DFT results

DFT-HSE06 predicts that Al substituting for Cu in Pt7Cu in Fm-3m (1 in 4) (remark: doubtful) has an energy of substitution of -2.68 eV.

optB88-vdW predicts that Ir_Ag in orthorhombic silver(III) oxide (Ag2O3) in Fdd2, no. 43 (substitution level 1/12) (remark: doubtful: it includes the strain energy of another functional's geometry) has an energy of substitution of -2.51 eV.

SOGGA gives Hf_Sc in 2H-ScCuO2 (substitution level 1/8) an energy of substitution of 1.50 eV.

SevenNet-l3i5 (machine-learned potential) gives Cu_Ag in tetragonal BeAg2SnTe4 in I-42m, no. 121 (substitution level 1/8) an energy of substitution of 0.06 eV.

DFT-PBEsol predicts that Ge_Mg (6-fold site) in trigonal Mg3Nb6O11 in P-3m1, no. 164 (substitution level 1/6) has an energy of substitution of 4.35 eV.

DFT-PBEsol predicts that I_Cl (site 3 of 4) in triclinic SrCl4 in P-1, no. 2 (substitution level 1/24) has an energy of substitution of -0.34 eV.

DFT-HSE06 predicts that Ru_Co in rhombohedral CoPdGe4 in R-3m, no. 166 (substitution level 1/4) has an energy of substitution of -0.54 eV.

DFT-r2SCAN predicts that Nb_W (next to 11 Pd and 1 W) in orthorhombic W3Pd13 in Amm2, no. 38 (substitution level 1/6) has an energy of substitution of -1.47 eV.

DFT-PBEsol gives Cd_Hg (2-fold site) in triclinic Hg2OCl in P-1, no. 2 (substitution level 1/16) an energy of substitution of -0.91 eV.

BEEF-vdW predicts that Ge substituting for C (next to 4 Ta and 2 W) in Ta2W3TiC6 in P4mm (1 in 24) (remark: doubtful: it includes the strain energy of another functional's geometry) has an energy of substitution of 4.47 eV.

DFT-r2SCAN gives W_Hf in rhombohedral HfNb4MoN6 in R3, no. 146 (substitution level 1/4) (remark: doubtful) an energy of substitution of 3.61 eV.

vdW-DF-cx gives Te_P (8-fold site) in orthorhombic Sr2HgP2 in Cmc21, no. 36 (substitution level 1/12) (remark: doubtful: it includes the strain energy of another functional's geometry) an energy of substitution of -0.11 eV.

DFT-HSE06 predicts that Cd_Nb in A15 Nb3Si in Pm-3n, no. 223 (substitution level 1/24) has an energy of substitution of 0.91 eV.

optB88-vdW predicts that Fe_Ni (next to 1 Co, 1 Ge, 7 Ni and 4 Si) in monoclinic CoNi7Si2Ge2 in Pm, no. 6 (substitution level 1/14) (remark: doubtful: it includes the strain energy of another functional's geometry) has an energy of substitution of 0.46 eV.

DFT-r2SCAN predicts that Sb_In in 3R-silver indium oxide (substitution level 1/7) (remark: doubtful) has an energy of substitution of 1.98 eV.

PET-OMat-S (machine-learned potential) gives Rb_Ba in tetragonal perovskite BTO (substitution level 1/8) an energy of substitution of 3.78 eV.